DFT results

VSr2O4 (P21/c, monoclinic) by r2SCAN+U (remark: the magnetic order is undecided) -> magnetic moment 0.00 μB per atom
CrMnK2O4 (I-4, tetragonal) by DFT-r2SCAN -> magnetic moment 0.38 μB per atom
Ta3HfGe (P4/nmm, tetragonal) by DFT-PBE -> magnetic moment 0.00 μB per atom
FeMnOF5 (P1, triclinic) by r2SCAN+rVV10 -> magnetic moment 0.00 μB per atom
AgSr4Li3 (Im-3m, cubic) by DFT-PBE -> magnetic moment 0.00 μB per atom
AuIr2Mn3 (P4/mmm, tetragonal) by DFT-r2SCAN -> magnetic moment 0.00 μB per atom
Sr3BrCl2F3 (Pmmn, orthorhombic) by DFT-PBE -> magnetic moment 0.00 μB per atom
Al4AuTmGe2 (R-3m, rhombohedral) by DFT-r2SCAN (remark: 4f moments left out) -> magnetic moment 0.00 μB per atom